Calculated properties

NaMnO2 in P2/c, +1.5% uniaxial strain along [001] by r2SCAN -> calculated energy gap 1.8 eV
C28H12F4N4O2S2 in No. 2, at 1 GPa by HSE06+D3(BJ) -> calculated energy gap 0.8 eV
InNaCs2ClF5 in No. 107 by optB88-vdW -> calculated energy gap 4.2 eV
rubidium oxide in No. 166 by PBEsol -> calculated energy gap 0.3 eV
Cr3Sr2As2O2 in No. 139, spins alternating (100) planes by HSE06 -> calculated energy gap 0.0 eV
Mo5W2 in No. 139 by vdW-DF3-opt1 -> calculated energy gap 0.0 eV
SnCd2PbTe4 in No. 47 by LAK -> calculated energy gap 0.0 eV
GaCoVRu in No. 216 by PBEsol -> calculated energy gap 0.0 eV
C7H8N4S in No. 4, -3% biaxial strain in the (001) plane by vdW-DF3-opt1 -> calculated energy gap 2.5 eV
LiPdSr2 in No. 123 by HSE06 -> calculated energy gap 0.0 eV
Sn2PdNi9 in No. 123 by PBEsol -> calculated energy gap 0.0 eV
Cr2V3 in No. 139 by optB88-vdW -> calculated energy gap 0.0 eV
Ti3Co3IrAl in C2221 by HSE06 -> calculated energy gap 0.0 eV
ZnSr4 in No. 139 by AM05 -> calculated energy gap 0.0 eV
TiSn2S2Se4 in No. 164 by TPSS -> calculated energy gap 0.2 eV
CS2 in Cmce by DD-r²SCANH -> calculated energy gap 5.9 eV
ZrCaSiGeO7 in No. 1, -1.6% biaxial strain in the (001) plane by HSEsol -> calculated energy gap 6.4 eV
Y6WS12 in R-3, -1.6% biaxial strain in the (0001) plane by TASK -> calculated energy gap 1.1 eV
CsCl-type LaSb in Pm-3m by vdW-DF -> calculated energy gap 0.0 eV [measured: LaSb (NaCl type, Fm-3m): band gap 0 eV (a metal, no gap)]
Bi2AuCuTe6 in No. 8, +0.8% uniaxial strain along [001] by HISS+SOC (remark: doubtful: the gap is so narrow that the bands may be crossed or inverted) -> calculated energy gap 0.1 eV
Zn4HgTe5 in No. 160, +2% uniaxial strain along [0001] by PBE0 -> calculated energy gap 1.8 eV
FrCsPtH2 in P4/nmm by HSE06 -> calculated energy gap 2.1 eV
Ga2GeN in No. 194, at 3 GPa by BEEF-vdW -> calculated energy gap 0.0 eV
molybdenum diarsenide in No. 12, +3.6% biaxial strain in the (001) plane, other dimensions held by HSE06 -> calculated energy gap 0.0 eV [measured: unstrained MoAs2 (C2/m): band gap 0 eV (a metal, no gap)]
Ba3SnO4 in Pmm2 by HSE06 -> calculated energy gap 1.7 eV
Ca2CdPBi in No. 36 by HSE06 -> calculated energy gap 0.8 eV
Pt2GeSn in No. 38 by HSE12 -> calculated energy gap 0.0 eV
AlAuNb2 in No. 139 by GW (G₀W₀@PBEsol) -> calculated energy gap 0.0 eV
TaGeW2Si2 in No. 38, at 10 GPa by HSEsol -> calculated energy gap 0.0 eV
VTaSnS6 in No. 162 by TM (remark: not the ground state) -> calculated energy gap 0.0 eV
VAu in P21/m by WC -> calculated energy gap 0.0 eV
VAuF6 in No. 148 by M05-2X -> calculated energy gap 5.1 eV